Calculated properties

Crystal & Space group & Method & Remark & Mean electron effective mass [electron masses] \\
\hline
AgHg$_2$AlTe$_4$ (silver mercury aluminum telluride) & I$\bar{4}$2m & r2SCAN & - & 0.05 \\
ordered Cu$_2$Si$_{0.5}$Ge$_{0.5}$S$_3$ & P1 & PBEsol & - & 0.15 \\
RuAg$_2$O$_2$F$_4$ & C2/m & rev-vdW-DF2 & doubtful & 2.50 \\
Mg2PbSe2Te & Cmc21 & PBEsol & doubtful & 0.31 \\